Computed values

At the r2SCAN level, a neutral O vacancy (VO) in AcO3Sc (space group R-3c) (40-site supercell, all Δμ = 0 relative to the elemental phases) shows a defect formation energy of 6.81 eV.
According to OFR2, neutral N in an interstitial position (N_{i}) in Al3NiPtRh (space group P4mm) (simulation box of 24 atoms) has an electronic density of states near the Fermi level (within about 0.4 eV) of 0.351 states/eV per atom.
At the PET-OMAD-S (machine-learned potential) level, a Mo substitutional on Zr (MoZr) (site 2 of 2) in AsAuC2Zr4 (space group P-6m2) (1 out of 16) shows a substitutional energy of 1.30 eV.
At the HSE12 level, AlPt3 (space group Pm-3m) shows an electronic density of states near the Fermi level (within about 0.4 eV) of 0.463 states/eV per atom.
According to HSE06, a neutral F vacancy (Vac_{F}) (site 5 of 5) in F11Hf2NaV (space group C2/m) (simulation box of 30 atoms) has a calculated maximum bandgap in the neighbourhood of the Fermi energy of 5.276 eV, a calculated occupied-unoccupied gap of 2.196 eV, a net spin magnetic moment per cell of 7 μ_B and a highest spin magnetic moment among all atomic sites of 2.547 μ_B.
According to PBEsol, the (001) surface of NiTi2O5 (space group Cmcm) (4.9 Å film) has an EA of 3.90 eV.
According to BEEF-vdW, a Ga substitutional on Ge (GaGe) in Ag2BaGeSe4 (space group I222) (1 out of 4) (remark: doubtful: it includes the strain energy of another functional's geometry) has a substitutional energy of -0.54 eV.
At the r2SCAN level, a Si substitutional on In (SiIn) (next to 3 As and 1 Sb) in ordered InAs0.875Sb0.125 (space group P-4m2) (1 out of 16) shows a substitutional energy of 1.51 eV.
According to r2SCAN, neutral Si on the Ru site (SiRu) in LiRuSiTa (space group F-43m) (simulation box of 32 atoms) has a highest spin magnetic moment among all atomic sites of 0.251 μ_B.
At the HSE06 level, MoTi3V2 (space group Cmmm) (remark: not the ground state; doubtful) shows an electronic density of states near the Fermi level (within about 0.4 eV) of 0.818 states/eV per atom.
According to PBEsol, a neutral Sc vacancy (9-fold site) in Sc2V2GeSi (space group P4mm) (24-atom cell, from the pure elements) has a defect formation energy of 3.61 eV.
According to r²SCAN+SOC, the (10-10) surface of Pt3Sn (space group P63/mmc) (9.8 Å film) has an electronic density of states near the Fermi level (within about 0.2 eV) of 0.713 states/eV per atom.
At the LAK level, AgPd7Al (space group Imm2) (remark: doubtful: it includes the strain energy of another functional's geometry) shows a mixing enthalpy with respect to I4/mmm Pd8Al and I4/mmm Ag8Al of -32.88 meV/atom.
According to r2SCAN, ordered Cs0.5K0.5OsF6 (space group R-3m) has an onset of the high-absorption region (α ≥ 10/μm) of 4.673 eV, a reflectivity R(λ = 589 nm) of 6.422 %, a refractive index n (λ = 589 nm) of 1.679, a k (589 nm) of 0.000 and a k (193 nm) of 0.071.
According to SevenNet-0 (machine-learned potential), Pt2Ag3 (space group P42/m) has a Hill shear modulus of 25.67 GPa, an isotropic Young's modulus in the Voigt–Reuss–Hill (VRH) scheme of 72.13 GPa, an elastic stiffness coefficient c11 of 155.1 GPa, an elastic stiffness coefficient c12 of 112.5 GPa, an elastic stiffness coefficient c13 of 116.9 GPa and an elastic stiffness coefficient c33 of 137.1 GPa.
At the PBEsol level, Ag4Te4Ti (space group I-42m) shows a CBM effective mass of 0.99 mₑ.
At the HLE17 level, LaNi2O4 (space group C2/c) shows a highest spin magnetic moment among all atomic sites of 0.502 μ_B.
At the LDA level, CoGeNb (space group P63mc) (remark: doubtful: it includes the strain energy of another functional's geometry) shows a formation energy of -0.50 eV/atom.
At the PET-OMAD-S (machine-learned potential) level, neutral W on the Nb site (WNb) in NbW7 (space group R-3m) (supercell of 32 atoms, under niobium-rich conditions) shows a defect formation energy of 0.16 eV.
According to r²SCAN+SOC, a neutral Te vacancy (VTe) in La4PoTe3 (space group Pm-3m) (simulation box of 32 atoms) has an electronic density of states near the Fermi level (within about 0.4 eV) of 0.738 states/eV per atom.
According to r2SCAN, a neutral Pt vacancy (site 2 of 4) in HfPt9Sn2 (space group P4/mmm) (24-atom cell) (remark: doubtful: the average over energy may be far from the value at the Fermi level itself, and can even change the other way) has an electronic density of states near the Fermi level (within about 0.4 eV) of 0.312 states/eV per atom.
According to PBEsol, a (001)-oriented surface of beta-Mn-type Al2CMo3 (slab thickness = 6.8 Å) has an E_surf of 2.66 J m-2.
At the LDA level, a sheet of NbWSSe3 (space group Pmn21) (1 layer) (remark: doubtful: it includes the strain energy of another functional's geometry) shows a formation energy of -0.79 eV/atom.
At the r2SCAN level, AlNi2Pt3 (space group Cmmm) shows an electronic density of states near the Fermi level (within about 0.4 eV) of 0.811 states/eV per atom, a degree of spin polarisation around EF of -59.03 % and a highest spin magnetic moment among all atomic sites of 0.962 μ_B.
At the PBEsol level, a Cr substitutional on In (CrIn) in φ-AgIn2 (1 out of 16) shows an electronic density of states near the Fermi level (within about 0.4 eV) of 0.403 states/eV per atom, a degree of spin polarisation around EF of 2.19 %, a net spin magnetic moment per cell of 4.209 μ_B and a highest spin magnetic moment among all atomic sites of 3.957 μ_B.
At the PBEsol level, a (101)-oriented surface of BaCaPb (space group P4/nmm) (slab thickness = 13.3 Å) shows an EA of 3.69 eV.
According to r²SCAN+rVV10, a neutral O vacancy (4-fold site) in KTcO3 (space group P21/m) (30-atom cell, from the pure elements) has a defect formation energy of 3.19 eV.
According to r2SCAN, a neutral P vacancy (VP) in PSnTe2Y4 (space group P2/m) (simulation box of 32 atoms) has a mean outward relaxation of the nearest neighbours around the defect of 0.153 angstrom and a maximum host-atom displacement of 0.162 angstrom.
According to LDA, the (100) surface of Ag4Al5 (space group I4/mmm) (4.3 Å film) has a workfunction of 4.48 eV.
At the SevenNet-l3i5 (machine-learned potential) level, a Ge substitutional on P (GeP) (site 5 of 8) in ordered In0.875Ga0.125P (space group Cm) (1 out of 16) shows a substitutional energy of 0.71 eV.
At the MACE-MPA-0+D3(BJ) (machine-learned potential) level, a Lu substitutional on Nb (LuNb) in wolframite InNbO4 (1 out of 4) shows a substitutional energy of 1.48 eV.
According to r2SCAN, the (110) surface of Ru3CoNiAl5 (space group P4mm) (4.2 Å film) (remark: doubtful: it includes the strain energy of another functional's geometry) has an E_surf of 2.36 J m-2.